First-principles data

Mg3CdTe4 (P-43m), Cu on Mg's site, an ordered alloy by DFT-HSE06 (remark: this method missed its lab check on levels) => emission FWHM at room temperature for electron capture in charge state 0 0.26 eV
cubic Sc2O3, N at an interstitial site by DFT-HSE06 (remark: a lower state may be missing; this method missed its lab check on levels) => 300 K emission peak width (FWHM) for capture of a VBM hole by the -1 charge state 0.86 eV
cubic ZnS, Mo incorporated on the Zn sublattice by DFT-HSE06 => 300 K emission peak width (FWHM) for capture of a VBM hole by the 0 charge state 0.37 eV
rhombohedral BaTiO3 (R3m), Ir on Ti's site by DD-RSH-CAM (remark: a charge may not be stable) => emission FWHM at room temperature for electron capture in charge state 0 0.69 eV
cubic Dy2O3, Pd incorporated on the Dy sublattice, on the 8a site with 6 O neighbours at a mean 2.28 Å by DD-RSH-CAM (remark: a charge may not be stable) => emission FWHM at room temperature for electron capture in charge state 0 0.83 eV
α-quartz GeO2, Co incorporated on the Ge sublattice by DD-RSH-CAM (remark: this method missed its lab check on levels) => emission FWHM at room temperature for electron capture in charge state 0 0.82 eV
fluorite CaF2, C incorporated on the F sublattice by DD-RSH-CAM => emission FWHM at room temperature for electron capture in charge state +3 1.24 eV
ordered Ga0.125Al0.875N (Cm), Mn incorporated on the Ga sublattice, an ordered alloy by DD-RSH-CAM (remark: this method missed its lab check on levels) => emission FWHM at room temperature for electron capture in charge state 0 0.68 eV
zinc blende ZnTe, Ir incorporated on the Zn sublattice by DFT-HSE06 => 300 K emission peak width (FWHM) for capture of a VBM hole by the -1 charge state 0.33 eV
Al8SbAs7 (F-43m), Ti on Al's site, an ordered alloy, on the 16e site with 4 As neighbours at a mean 2.48 Å by DD-RSH-CAM (remark: this method missed its lab check on levels) => 300 K emission peak width (FWHM) for capture of a VBM hole by the -1 charge state 0.22 eV
ordered Mg0.5Zn0.5O (Pmc2_1), Pb incorporated on the Mg sublattice, an ordered alloy by DFT-HSE06 => 300 K emission peak width (FWHM) for capture of a VBM hole by the 0 charge state 0.62 eV
corundum-type Ga2O3, Ir incorporated on the Ga sublattice by DFT-HSE06 => 300 K emission peak width (FWHM) for capture of a VBM hole by the 0 charge state 0.61 eV
YAl3N4 (yttrium aluminum nitride) (Cm), Pt incorporated on the Y sublattice, an ordered alloy by DD-RSH-CAM => 300 K emission peak width (FWHM) for capture of a VBM hole by the -1 charge state 0.51 eV
ordered AlSb0.5As0.5 (P-4m2), Ta incorporated on the Al sublattice, an ordered alloy by DFT-HSE06 => emission FWHM at room temperature for electron capture in charge state +1 0.20 eV
ordered In0.5Al0.5P (P-4m2), Mo incorporated on the In sublattice by DFT-HSE06 => emission FWHM at room temperature for electron capture in charge state +1 0.28 eV
ordered Ga0.25Al0.75P (P-43m), Ge incorporated on the P sublattice, an ordered alloy by DD-RSH-CAM (remark: this method missed its lab check on levels) => emission FWHM at room temperature for electron capture in charge state 0 0.34 eV
ordered Hf0.5Zr0.5O2 (Cmmm), Co at an interstitial site by DD-RSH-CAM (remark: a lower state may be missing; this method missed its lab check on levels) => emission FWHM at room temperature for electron capture in charge state +3 0.76 eV
InAl7N8 (Cm), Sr on Al's site, an ordered alloy, on the 2a site with 4 N neighbours at a mean 1.91 Å by DFT-HSE06 (remark: not checked against measurements) => emission FWHM at room temperature for electron capture in charge state 0 0.56 eV
ordered ZnSe0.25S0.75 (P-43m), Pt incorporated on the Zn sublattice, an ordered alloy by DFT-HSE06 => 300 K emission peak width (FWHM) for capture of a VBM hole by the -1 charge state 0.44 eV
Si2CN4 (Aea2), Mn at an interstitial site by DFT-HSE06 (remark: a lower state may be missing; this method missed its lab check on levels) => emission FWHM at room temperature for electron capture in charge state +2 0.71 eV
Al7BN8 (Cm), Nb on Al's site, an ordered alloy, on the 4b site with 4 N neighbours at a mean 1.90 Å by DFT-HSE06 => 300 K emission peak width (FWHM) for capture of a VBM hole by the +1 charge state 0.74 eV
stibnite Sb2S3 (Pnma), Nb on Sb's site, on the 4c site with 5 S neighbours at a mean 2.70 Å by DD-RSH-CAM => 300 K emission peak width (FWHM) for capture of a VBM hole by the +1 charge state 0.34 eV
ordered AlSb0.75As0.25 (P-43m), Cu incorporated on the Al sublattice, an ordered alloy by DFT-HSE06 (remark: this method missed its lab check on levels) => emission FWHM at room temperature for electron capture in charge state -1 0.22 eV
ordered Mg0.5Zn0.5Se (P-4m2), Au incorporated on the Zn sublattice, an ordered alloy by DD-RSH-CAM (remark: this method missed its lab check on levels) => emission FWHM at room temperature for electron capture in charge state 0 0.32 eV